Calculated properties

BiNiO3 [#19]
functional: r2SCAN+U
calculated direct band gap: 1.04 eV

CdAsP [#91]
functional: hybrid DFT (HSE06)
calculated direct band gap: 1.17 eV

MoSi2 [#180]
functional: hybrid DFT (HSE06)
calculated direct band gap: 0.53 eV

CaNiCo2O6 [#176]
functional: hybrid DFT (HSE06)
calculated direct band gap: 2.95 eV

Cu2CoAlO4 [#164]
functional: hybrid DFT (HSE06)
calculated direct band gap: 3.31 eV

La2O2(O2) [P-1]
functional: hybrid DFT (HSE06)
calculated direct band gap: 5.33 eV

Ba2BiGaO6 [Fm-3m]
functional: hybrid DFT (HSE06)
calculated direct band gap: 0.31 eV

Ra2ZrSi2O8 [P-3]
functional: hybrid DFT (HSE06)
calculated direct band gap: 5.74 eV
calculated band gap with SOC: 5.52 eV

gamma-LiFeO2 [I41/amd]
functional: r2SCAN+U
calculated direct band gap: 2.58 eV

AtI [#36]
functional: hybrid DFT (HSE06)
calculated direct band gap: 1.25 eV

6H-GaN [P63mc]
functional: hybrid DFT (HSE06)
calculated direct band gap: 3.06 eV
experiment: GaN (wurtzite, P63mc): band gap 3.42 eV

BiAsSe3 [#62]
functional: hybrid DFT (HSE06)
calculated direct band gap: 1.07 eV